compound & space group & case & theory & remark & result \\
\hline
lanthanum niobate & No. 141 & on the lattice of LuNbO4 & DFT-r2SCAN & - & electron effective mass 1.03 electron masses \\
Co$_{21}$B$_{6}$Sn$_{2}$ & No. 225 & - & DFT-r2SCAN & - & density of states within about 0.4 eV of the Fermi level 0.928 states/eV per atom; spin polarisation near the Fermi level -56.88 %; largest spin moment on one atom 2.075 μB \\
nickel thiophosphate & No. 12 & +2% uniaxial strain along [100] & r2SCAN+rVV10 & - & volume 18.7 Å³ per atom \\
Cu$_{2}$CaSrAs$_{2}$ & No. 164 & -0.75% uniaxial strain along [0001] & DFT-r2SCAN & - & lattice constant a 4.212 Å; lattice constant c 8.193 Å; density 5.339 g/cm³; mean distance to the nearest neighbour 2.677 Å; shortest distance from Ca to its first shell of neighbours 3.097 Å; longest distance from Ca to its first shell of neighbours 3.121 Å \\
YbNaCs$_{2}$Cl$_{6}$ & No. 225 & +2.4% biaxial strain in the (001) plane & TASK & doubtful & hole mass (harmonic mean over directions) 2.279 m_e \\
CoBaO$_{2}$H & No. 123 & - & DFT-r2SCAN & - & density of states within about 0.2 eV of the Fermi level 0.505 states/eV per atom; spin polarisation near the Fermi level -59.60 %; largest spin moment on one atom 2.300 μB \\
Zn$_{2}$SbTi$_{3}$O$_{8}$ & No. 166 & on the lattice of Zn2SbNi3O8 & DFT-r2SCAN & - & elastic constant C33 402.3 GPa; elastic constant C44 38.35 GPa; Poisson's ratio (Hill average) 0.415; longitudinal speed of sound in a polycrystal 7.149 km/s; transverse speed of sound in a polycrystal 2.730 km/s; elastic Debye temperature 418.9 K \\
RhRb$_{3}$O$_{4}$ & No. 139 & -1% uniaxial strain along [100] & DFT-PBEsol & - & volume 19.2 Å³ per atom \\
Cu$_{2}$HgBaP$_{2}$ & No. 164 & - & DFT-r2SCAN & - & density of states within about 0.2 eV of the Fermi level 0.228 states/eV per atom \\
IrMn$_{3}$ & No. 223 & - & MACE-MPA-0 (machine-learned potential) & not the ground state & volume 12.4 Å³ per atom \\
Sr2FeCrSe6 & Fm-3m & at 2 GPa & DFT-PBEsol & - & volume 22.2 Å³ per atom \\
In$_{4}$Ag$_{3}$LiBa$_{2}$ & No. 115 & - & SCAN & - & formation energy -0.39 eV per atom \\